MoCl5 adsorbed on bare Si0.5Ge0.5(100), with buckled dimers (p(2×2)) (coverage 0.82 per nm², reacted: split into MoCl3 (on Ge and Si) and 2 × Cl (on Si), 2 Mo-Cl bonds opened) was studied in r2SCAN+rVV10 (remark: this method missed its lab check; one random arrangement of the alloy; other products may be lower), where its reactive chemisorption energy, gas-phase reference (negative = exothermic) equals -4.40 eV. MoCl5 adsorbed on amorphous Al2O3 with 7.2 F per nm² (coverage 0.90 per nm², reacted: split into MoCl4 (on Al and O) and Cl (on Al), 1 Mo-Cl bond opened) was studied in r2SCAN+rVV10 (remark: not checked against measurements; one small patch, and a learned potential made the glass; the surface is metastable, as it has a lower form; other products may be lower), where its reactive chemisorption energy, gas-phase reference (negative = exothermic) equals -1.73 eV.